DFT results

Calculations on gaseous Ti(GeH3)(NMe2)3⁻ (doublet, anion of: tris(dimethylamido)(germyl)titanium) with ωB97X-D3(BJ) yield a max. bond angle N-Ti-N of 112 deg.